PBE gives tetragonal KYSn<sub>2</sub>O<sub>6</sub> in #123 (on the lattice of KYTi2O6) a computed energy band gap of 2.49 eV. PBEsol gives rutile-type ZrO<sub>2</sub> in #136 a computed energy band gap of 3.57 eV. Measurements on ZrO2 (monoclinic, P21/c) find a band gap of 5.83 eV (direct). PBE0@PBE predicts that willemite-II Si<sub>3</sub>N<sub>4</sub> in #220 (+2.4% biaxial strain in the (111) plane) has a computed energy band gap of 5.81 eV. When unstrained Si3N4 (amorphous) is measured, the band gap is 5.0 eV (stoichiometric). GW (G₀W₀@PBE) predicts that trigonal CaMg<sub>2</sub>Bi<sub>2</sub> in #164 (-1.5% uniaxial strain along [0001]) has a computed energy band gap of 0.98 eV.